{"compound": "amorphous SiO2 with 4.1 OH per nm²", "system": "methoxo(methyl)bis(methylcyclopentadienyl)hafnium adsorbed on a full inhibitor layer of acetic acid (bound by AcOH + OH* → C2H3O2* + H2O; 3.4 per nm²), less one molecule per cell,, 1.45 nm² cell", "method": "r²SCAN+rVV10", "remark": "not checked against measurements; one patch of a glass that a learned potential made; the slab has a lower form", "molecular adsorption energy (negative if bound) [eV]": -1.07}
{"compound": "amorphous Al2O3 surface with an OH density of 7.2 nm⁻²", "system": "bis(cyclopentadienyl)cobalt adsorbed, 1.11 nm² cell", "method": "r²SCAN+rVV10", "remark": "not checked against measurements; one patch of a glass that a learned potential made; the slab has a lower form", "molecular adsorption energy (negative if bound) [eV]": -0.88}